Computed values

Within DFT-PBEsol, substitutional Ti on the Ta site in CrB-type tantalum monoboride (1 in 14) is found to have a density of states within about 0.4 eV of the Fermi level of 0.196 states/eV per atom.